Relaxed structures from a DFT study of NO adsorbed on aminated monoclinic HfO2(001), with 3.8 bridging NH2 and 3.8 bridging OH per nm²

They can include metastable forms and reference structures, such as a clean host or a free molecule. Learned potentials proposed many of the starting structures, and made any amorphous part.

A slab (H24Hf32N9O65, net moment 1 μB), relaxed in r2SCAN+rVV10 with the first 40 atoms held:
130
Lattice="10.179 0 0 0 10.3684 0 0 0 29" pbc="T T F"
H 4.284 1.05 5.001
H 9.373 1.047 5
H 4.287 6.232 5
H 9.374 6.232 5.001
H 3.098 2.048 5.49
H 8.188 2.046 5.488
H 3.101 7.231 5.486
H 8.187 7.23 5.488
N 3.767 1.36 5.815
N 8.857 1.359 5.814
N 3.769 6.543 5.813
N 8.856 6.543 5.814
O 4.429 3.962 6.258
O 9.518 3.962 6.258
O 4.428 9.146 6.258
O 9.518 9.146 6.258
H 0.518 0.019 6.366
H 5.608 0.019 6.365
H 0.519 5.203 6.365
H 5.607 5.203 6.369
O 1.145 0.739 6.639
O 6.234 0.739 6.64
O 1.146 5.925 6.638
O 6.234 5.923 6.642
Hf 2.993 4.974 7.156
Hf 8.082 4.974 7.157
Hf 2.992 10.159 7.157
Hf 8.082 10.158 7.157
Hf 5.071 2.413 7.383
Hf 10.161 2.412 7.382
Hf 5.071 7.597 7.383
Hf 10.16 7.596 7.383
O 1.775 3.385 7.637
O 6.864 3.384 7.637
O 1.775 8.568 7.637
O 6.864 8.569 7.637
O 3.574 1.24 8.471
O 8.664 1.239 8.471
O 3.574 6.424 8.47
O 8.663 6.423 8.471
O 4.039 3.897 8.773
O 9.127 3.897 8.773
O 4.041 9.082 8.773
O 9.127 9.081 8.778
O 0.78 1.693 9.33
O 5.872 1.689 9.328
O 0.781 6.876 9.329
O 5.871 6.875 9.328
Hf 2.465 2.775 9.656
Hf 7.554 2.776 9.656
Hf 2.464 7.962 9.655
Hf 7.551 7.962 9.659
Hf 4.702 0.221 10.112
Hf 9.787 0.224 10.111
Hf 4.697 5.407 10.107
Hf 9.786 5.407 10.109
O 1.32 4.3 10.365
O 6.409 4.298 10.368
O 1.326 9.494 10.357
O 6.413 9.485 10.376
O 3.13 1.332 11.048
O 8.216 1.334 11.05
O 3.128 6.517 11.043
O 8.216 6.52 11.049
O 3.622 3.838 11.328
O 8.712 3.838 11.328
O 3.629 9.023 11.326
O 8.715 9.028 11.342
O 0.336 0.863 12.021
O 5.433 0.869 12.019
O 0.331 6.042 12.014
O 5.432 6.055 12.008
Hf 2.053 4.947 12.264
Hf 7.146 4.95 12.267
Hf 2.055 10.128 12.265
Hf 7.156 10.139 12.282
Hf 4.279 2.396 12.719
Hf 9.375 2.404 12.721
Hf 4.295 7.587 12.712
Hf 9.376 7.585 12.723
O 0.893 3.464 13.034
O 5.971 3.472 13.034
O 0.917 8.611 12.989
O 5.994 8.649 13.033
O 2.698 1.272 13.612
O 7.806 1.284 13.62
O 2.724 6.455 13.602
O 7.79 6.463 13.616
O 3.184 3.936 13.899
O 8.272 3.945 13.894
O 3.197 9.121 13.893
O 8.286 9.133 13.937
O 4.939 1.822 14.749
O 4.976 6.995 14.744
O 10.064 6.982 14.734
O 10.037 1.841 14.764
Hf 1.678 2.757 14.988
Hf 6.751 2.761 14.976
Hf 1.693 7.92 14.956
Hf 6.767 7.954 14.983
Hf 3.74 0.208 15.229
Hf 3.759 5.39 15.22
Hf 8.838 5.401 15.223
Hf 8.843 0.249 15.274
O 0.543 9.607 15.563
O 0.52 4.45 15.698
O 5.62 4.46 15.706
O 5.605 9.627 15.695
H 1.135 10.307 15.937
H 6.225 0.002 15.962
H 1.146 5.167 15.986
H 6.239 5.175 16.005
O 2.298 1.217 16.14
O 7.312 1.21 16.119
O 2.327 6.396 16.132
O 7.428 6.442 16.151
N 8.07 3.812 16.543
N 2.987 3.815 16.553
N 2.964 8.998 16.551
N 8.086 9.032 16.633
H 8.761 3.136 16.844
H 3.649 3.119 16.876
H 3.62 8.304 16.889
H 8.726 8.316 16.959
H 2.472 4.127 17.368
H 7.557 4.087 17.373
H 2.427 9.305 17.355
H 7.5 9.285 17.42
N 9.583 0.588 17.659
O 9.152 1.185 18.543

A slab (H24Hf32N9O65, net moment 1 μB), relaxed in r2SCAN+rVV10 with the first 40 atoms held:
130
Lattice="10.179 0 0 0 10.3684 0 0 0 29" pbc="T T F"
H 4.284 1.05 5.001
H 9.373 1.047 5
H 4.287 6.232 5
H 9.374 6.232 5.001
H 3.098 2.048 5.49
H 8.188 2.046 5.488
H 3.101 7.231 5.486
H 8.187 7.23 5.488
N 3.767 1.36 5.815
N 8.857 1.359 5.814
N 3.769 6.543 5.813
N 8.856 6.543 5.814
O 4.429 3.962 6.258
O 9.518 3.962 6.258
O 4.428 9.146 6.258
O 9.518 9.146 6.258
H 0.518 0.019 6.366
H 5.608 0.019 6.365
H 0.519 5.203 6.365
H 5.607 5.203 6.369
O 1.145 0.739 6.639
O 6.234 0.739 6.64
O 1.146 5.925 6.638
O 6.234 5.923 6.642
Hf 2.993 4.974 7.156
Hf 8.082 4.974 7.157
Hf 2.992 10.159 7.157
Hf 8.082 10.158 7.157
Hf 5.071 2.413 7.383
Hf 10.161 2.412 7.382
Hf 5.071 7.597 7.383
Hf 10.16 7.596 7.383
O 1.775 3.385 7.637
O 6.864 3.384 7.637
O 1.775 8.568 7.637
O 6.864 8.569 7.637
O 3.574 1.24 8.471
O 8.664 1.239 8.471
O 3.574 6.424 8.47
O 8.663 6.423 8.471
O 4.04 3.898 8.774
O 9.127 3.897 8.775
O 4.038 9.082 8.774
O 9.128 9.081 8.774
O 0.783 1.69 9.328
O 5.872 1.69 9.328
O 0.781 6.875 9.328
O 5.872 6.874 9.329
Hf 2.465 2.776 9.656
Hf 7.552 2.777 9.658
Hf 2.464 7.96 9.656
Hf 7.554 7.96 9.657
Hf 4.697 0.223 10.109
Hf 9.787 0.223 10.11
Hf 4.7 5.407 10.111
Hf 9.787 5.407 10.11
O 1.322 4.303 10.364
O 6.41 4.3 10.372
O 1.319 9.483 10.369
O 6.409 9.483 10.369
O 3.128 1.333 11.046
O 8.217 1.334 11.046
O 3.128 6.517 11.047
O 8.216 6.517 11.049
O 3.627 3.839 11.329
O 8.714 3.842 11.334
O 3.623 9.024 11.331
O 8.714 9.022 11.33
O 0.336 0.865 12.015
O 5.431 0.87 12.011
O 0.34 6.051 12.015
O 5.429 6.054 12.018
Hf 2.057 4.949 12.266
Hf 7.149 4.952 12.275
Hf 2.055 10.133 12.267
Hf 7.147 10.133 12.267
Hf 4.292 2.402 12.718
Hf 9.377 2.405 12.721
Hf 4.283 7.585 12.722
Hf 9.376 7.583 12.722
O 0.904 3.453 13.016
O 5.986 3.467 13.034
O 0.892 8.649 13.035
O 5.976 8.655 13.035
O 2.715 1.275 13.608
O 7.797 1.28 13.609
O 2.704 6.46 13.615
O 7.799 6.465 13.619
O 3.194 3.939 13.896
O 8.283 3.947 13.912
O 3.183 9.123 13.902
O 8.275 9.125 13.897
O 10.053 1.819 14.747
O 4.964 1.816 14.752
O 4.954 7.005 14.752
O 10.048 7.005 14.754
Hf 1.685 2.747 14.972
Hf 6.772 2.759 14.987
Hf 1.67 7.95 14.989
Hf 6.761 7.945 14.983
Hf 3.755 0.21 15.226
Hf 8.84 0.216 15.22
Hf 3.759 5.389 15.221
Hf 8.835 5.409 15.253
O 0.533 4.437 15.647
O 5.613 4.452 15.687
O 5.614 9.638 15.698
O 0.528 9.651 15.675
H 1.16 5.151 15.932
H 1.151 0 15.975
H 6.233 5.176 15.978
H 6.238 10.357 15.989
O 2.317 1.22 16.136
O 7.407 1.225 16.138
O 2.315 6.397 16.138
O 7.368 6.407 16.137
N 8.076 9.006 16.547
N 2.984 3.817 16.551
N 8.068 3.821 16.565
N 2.981 9.002 16.556
H 8.751 8.316 16.85
H 3.647 3.122 16.873
H 8.732 3.127 16.886
H 3.646 8.308 16.877
H 2.458 4.113 17.365
H 7.551 4.126 17.381
H 2.458 9.301 17.37
H 7.564 9.297 17.372
O 9.995 6.184 17.753
N 0.564 7.061 17.806

A slab (H24Hf32N9O65, net moment 1 μB), relaxed in r2SCAN+rVV10 with the first 40 atoms held:
130
Lattice="10.179 0 0 0 10.3684 0 0 0 29" pbc="T T F"
H 4.284 1.05 5.001
H 9.373 1.047 5
H 4.287 6.232 5
H 9.374 6.232 5.001
H 3.098 2.048 5.49
H 8.188 2.046 5.488
H 3.101 7.231 5.486
H 8.187 7.23 5.488
N 3.767 1.36 5.815
N 8.857 1.359 5.814
N 3.769 6.543 5.813
N 8.856 6.543 5.814
O 4.429 3.962 6.258
O 9.518 3.962 6.258
O 4.428 9.146 6.258
O 9.518 9.146 6.258
H 0.518 0.019 6.366
H 5.608 0.019 6.365
H 0.519 5.203 6.365
H 5.607 5.203 6.369
O 1.145 0.739 6.639
O 6.234 0.739 6.64
O 1.146 5.925 6.638
O 6.234 5.923 6.642
Hf 2.993 4.974 7.156
Hf 8.082 4.974 7.157
Hf 2.992 10.159 7.157
Hf 8.082 10.158 7.157
Hf 5.071 2.413 7.383
Hf 10.161 2.412 7.382
Hf 5.071 7.597 7.383
Hf 10.16 7.596 7.383
O 1.775 3.385 7.637
O 6.864 3.384 7.637
O 1.775 8.568 7.637
O 6.864 8.569 7.637
O 3.574 1.24 8.471
O 8.664 1.239 8.471
O 3.574 6.424 8.47
O 8.663 6.423 8.471
O 4.038 3.897 8.774
O 9.128 3.897 8.774
O 4.037 9.082 8.776
O 9.129 9.081 8.774
O 0.784 1.688 9.327
O 5.871 1.691 9.328
O 0.782 6.873 9.327
O 5.871 6.876 9.329
Hf 2.465 2.776 9.657
Hf 7.554 2.775 9.656
Hf 2.462 7.962 9.658
Hf 7.553 7.96 9.656
Hf 4.698 0.223 10.11
Hf 9.791 0.222 10.112
Hf 4.697 5.408 10.109
Hf 9.786 5.407 10.109
O 1.317 4.296 10.37
O 6.41 4.301 10.365
O 1.321 9.483 10.375
O 6.411 9.487 10.364
O 8.219 1.333 11.047
O 3.126 6.519 11.046
O 8.217 6.517 11.045
O 3.126 1.333 11.053
O 3.623 3.839 11.329
O 8.713 3.838 11.33
O 3.625 9.027 11.336
O 8.716 9.023 11.33
O 0.342 0.87 12.019
O 5.43 0.867 12.012
O 0.341 6.055 12.011
O 5.426 6.051 12.013
Hf 2.057 4.949 12.266
Hf 7.143 4.948 12.265
Hf 2.062 10.136 12.281
Hf 7.146 10.131 12.266
Hf 4.285 2.397 12.722
Hf 9.372 2.4 12.72
Hf 4.287 7.59 12.721
Hf 9.38 7.586 12.718
O 0.884 3.473 13.04
O 5.979 3.468 13.029
O 0.898 8.65 13.033
O 5.994 8.636 13.017
O 2.703 1.281 13.632
O 7.795 1.276 13.612
O 2.708 6.463 13.608
O 7.803 6.458 13.607
O 3.183 3.941 13.896
O 8.272 3.937 13.899
O 3.199 9.13 13.917
O 8.281 9.123 13.899
O 4.96 1.817 14.73
O 4.967 6.993 14.747
O 10.051 6.998 14.749
O 10.04 1.82 14.76
Hf 1.667 2.766 14.983
Hf 6.764 2.755 14.981
Hf 1.679 7.943 14.981
Hf 6.776 7.927 14.974
Hf 8.833 0.21 15.228
Hf 3.749 5.398 15.218
Hf 8.842 5.391 15.224
Hf 3.756 0.227 15.266
O 5.609 4.444 15.692
O 0.524 4.455 15.7
O 0.515 9.632 15.686
O 5.624 9.612 15.651
H 1.149 5.177 15.986
H 6.233 5.161 15.986
H 6.239 10.33 15.957
H 1.134 10.353 15.985
O 7.382 1.213 16.139
O 2.313 6.404 16.133
O 7.406 6.397 16.137
O 2.264 1.22 16.157
N 2.98 3.822 16.545
N 8.072 3.812 16.553
N 2.964 8.99 16.562
N 8.071 8.997 16.555
H 8.738 3.118 16.873
H 3.673 3.154 16.862
H 3.633 8.296 16.877
H 8.738 8.306 16.876
H 2.465 4.122 17.365
H 7.555 4.117 17.369
H 2.436 9.269 17.381
H 7.543 9.291 17.368
N 4.405 1.107 17.535
O 4.335 0.696 18.602

A slab (H24Hf32N9O65, net moment 1 μB), relaxed in r2SCAN+rVV10 with the first 40 atoms held:
130
Lattice="10.179 0 0 0 10.3684 0 0 0 29" pbc="T T F"
H 4.284 1.05 5.001
H 9.373 1.047 5
H 4.287 6.232 5
H 9.374 6.232 5.001
H 3.098 2.048 5.49
H 8.188 2.046 5.488
H 3.101 7.231 5.486
H 8.187 7.23 5.488
N 3.767 1.36 5.815
N 8.857 1.359 5.814
N 3.769 6.543 5.813
N 8.856 6.543 5.814
O 4.429 3.962 6.258
O 9.518 3.962 6.258
O 4.428 9.146 6.258
O 9.518 9.146 6.258
H 0.518 0.019 6.366
H 5.608 0.019 6.365
H 0.519 5.203 6.365
H 5.607 5.203 6.369
O 1.145 0.739 6.639
O 6.234 0.739 6.64
O 1.146 5.925 6.638
O 6.234 5.923 6.642
Hf 2.993 4.974 7.156
Hf 8.082 4.974 7.157
Hf 2.992 10.159 7.157
Hf 8.082 10.158 7.157
Hf 5.071 2.413 7.383
Hf 10.161 2.412 7.382
Hf 5.071 7.597 7.383
Hf 10.16 7.596 7.383
O 1.775 3.385 7.637
O 6.864 3.384 7.637
O 1.775 8.568 7.637
O 6.864 8.569 7.637
O 3.574 1.24 8.471
O 8.664 1.239 8.471
O 3.574 6.424 8.47
O 8.663 6.423 8.471
O 4.039 3.896 8.773
O 9.127 3.897 8.773
O 4.041 9.082 8.773
O 9.126 9.081 8.779
O 0.78 1.692 9.33
O 5.873 1.689 9.328
O 0.782 6.876 9.327
O 5.871 6.875 9.328
Hf 2.465 2.774 9.656
Hf 7.554 2.775 9.656
Hf 2.463 7.963 9.654
Hf 7.551 7.962 9.661
Hf 4.704 0.22 10.113
Hf 9.786 0.224 10.113
Hf 4.698 5.405 10.107
Hf 9.786 5.409 10.108
O 1.318 4.298 10.365
O 6.41 4.298 10.368
O 1.324 9.493 10.36
O 6.414 9.484 10.379
O 3.132 1.332 11.048
O 8.217 1.335 11.049
O 3.128 6.518 11.042
O 8.215 6.52 11.049
O 3.621 3.839 11.329
O 8.713 3.84 11.329
O 3.626 9.024 11.324
O 8.716 9.03 11.345
O 0.338 0.868 12.021
O 5.434 0.864 12.022
O 0.333 6.046 12.01
O 5.431 6.052 12.007
Hf 2.051 4.946 12.264
Hf 7.146 4.95 12.268
Hf 2.054 10.129 12.267
Hf 7.158 10.137 12.29
Hf 4.28 2.393 12.718
Hf 9.376 2.411 12.716
Hf 4.286 7.582 12.704
Hf 9.377 7.587 12.728
O 0.896 3.464 13.038
O 5.974 3.469 13.032
O 0.915 8.618 12.996
O 5.991 8.639 13.031
O 2.701 1.268 13.614
O 7.819 1.293 13.616
O 2.719 6.451 13.601
O 7.788 6.467 13.616
O 3.185 3.93 13.901
O 8.276 3.953 13.899
O 3.201 9.115 13.893
O 8.277 9.141 13.941
O 4.944 1.814 14.742
O 4.968 6.982 14.729
O 10.068 6.974 14.725
O 10.047 1.841 14.77
Hf 1.688 2.754 14.991
Hf 6.752 2.757 14.975
Hf 1.69 7.917 14.961
Hf 6.743 7.922 14.975
Hf 3.756 0.198 15.227
Hf 3.756 5.381 15.223
Hf 8.833 5.406 15.235
Hf 8.867 0.263 15.271
O 0.567 9.623 15.573
O 0.519 4.443 15.701
O 5.611 4.446 15.709
O 5.614 9.599 15.709
H 1.17 10.333 15.918
H 1.143 5.161 15.988
H 6.235 5.166 15.999
H 6.239 10.328 16
O 2.316 1.21 16.142
O 7.305 1.198 16.104
O 2.328 6.392 16.132
O 7.379 6.406 16.138
O 8.115 8.944 16.43
N 8.076 3.803 16.55
N 2.983 3.809 16.56
N 2.982 8.986 16.551
H 8.777 3.134 16.846
H 3.647 3.118 16.888
H 3.647 8.298 16.884
H 2.466 4.127 17.37
H 7.567 4.086 17.379
H 2.463 9.296 17.365
N 9.131 0.073 17.668
N 8.258 9.25 17.715
H 10.011 10.182 18.11
H 8.674 0.773 18.247

A slab (H24Hf32N9O65, net moment 1 μB), relaxed in r2SCAN+rVV10 with the first 40 atoms held:
130
Lattice="10.179 0 0 0 10.3684 0 0 0 29" pbc="T T F"
H 4.284 1.05 5.001
H 9.373 1.047 5
H 4.287 6.232 5
H 9.374 6.232 5.001
H 3.098 2.048 5.49
H 8.188 2.046 5.488
H 3.101 7.231 5.486
H 8.187 7.23 5.488
N 3.767 1.36 5.815
N 8.857 1.359 5.814
N 3.769 6.543 5.813
N 8.856 6.543 5.814
O 4.429 3.962 6.258
O 9.518 3.962 6.258
O 4.428 9.146 6.258
O 9.518 9.146 6.258
H 0.518 0.019 6.366
H 5.608 0.019 6.365
H 0.519 5.203 6.365
H 5.607 5.203 6.369
O 1.145 0.739 6.639
O 6.234 0.739 6.64
O 1.146 5.925 6.638
O 6.234 5.923 6.642
Hf 2.993 4.974 7.156
Hf 8.082 4.974 7.157
Hf 2.992 10.159 7.157
Hf 8.082 10.158 7.157
Hf 5.071 2.413 7.383
Hf 10.161 2.412 7.382
Hf 5.071 7.597 7.383
Hf 10.16 7.596 7.383
O 1.775 3.385 7.637
O 6.864 3.384 7.637
O 1.775 8.568 7.637
O 6.864 8.569 7.637
O 3.574 1.24 8.471
O 8.664 1.239 8.471
O 3.574 6.424 8.47
O 8.663 6.423 8.471
O 4.038 3.898 8.775
O 9.129 3.897 8.774
O 4.038 9.082 8.774
O 9.128 9.081 8.774
O 0.783 1.689 9.326
O 5.871 1.691 9.329
O 0.783 6.873 9.328
O 5.87 6.876 9.329
Hf 2.463 2.777 9.658
Hf 7.554 2.776 9.656
Hf 2.464 7.96 9.656
Hf 7.553 7.96 9.657
Hf 4.697 0.223 10.11
Hf 9.787 0.223 10.109
Hf 4.698 5.407 10.11
Hf 9.789 5.406 10.111
O 1.32 4.299 10.373
O 6.412 4.304 10.364
O 1.319 9.482 10.369
O 6.409 9.483 10.369
O 3.127 1.334 11.046
O 8.217 1.332 11.046
O 3.127 6.517 11.049
O 8.218 6.517 11.048
O 3.625 3.841 11.334
O 8.716 3.839 11.329
O 3.624 9.022 11.33
O 8.713 9.024 11.331
O 0.342 0.871 12.011
O 5.425 0.865 12.016
O 0.34 6.054 12.018
O 5.429 6.051 12.015
Hf 7.146 4.949 12.266
Hf 2.06 4.951 12.275
Hf 2.057 10.133 12.267
Hf 7.144 10.133 12.267
Hf 4.288 2.405 12.721
Hf 9.382 2.401 12.718
Hf 4.286 7.584 12.722
Hf 9.372 7.585 12.722
O 0.897 3.467 13.035
O 5.994 3.452 13.016
O 5.982 8.648 13.035
O 0.886 8.655 13.035
O 2.708 1.28 13.61
O 7.804 1.275 13.608
O 2.709 6.464 13.618
O 7.793 6.46 13.615
O 3.194 3.947 13.912
O 8.283 3.938 13.896
O 3.186 9.125 13.896
O 8.273 9.123 13.902
O 4.963 1.819 14.748
O 10.054 1.815 14.752
O 4.957 7.005 14.754
O 10.043 7.004 14.752
Hf 6.774 2.747 14.973
Hf 1.683 2.759 14.987
Hf 1.672 7.944 14.983
Hf 6.76 7.949 14.989
Hf 3.75 0.216 15.22
Hf 8.844 0.209 15.226
Hf 8.849 5.388 15.222
Hf 3.746 5.409 15.253
O 5.623 4.439 15.646
O 0.524 4.451 15.688
O 0.525 9.637 15.701
O 5.618 9.65 15.675
H 6.251 5.152 15.929
H 1.145 5.177 15.978
H 1.149 10.355 15.992
H 6.24 10.367 15.975
O 2.318 1.224 16.138
O 7.407 1.219 16.136
O 2.276 6.405 16.136
O 7.403 6.395 16.137
N 2.987 9.005 16.546
N 2.979 3.82 16.565
N 8.072 3.817 16.553
N 8.07 9.001 16.555
H 3.665 8.316 16.848
H 3.644 3.126 16.885
H 8.734 3.121 16.876
H 8.736 8.307 16.876
H 2.461 4.123 17.382
H 7.546 4.114 17.366
H 2.476 9.295 17.372
H 7.547 9.299 17.37
O 4.905 6.183 17.756
N 5.654 7.059 17.81
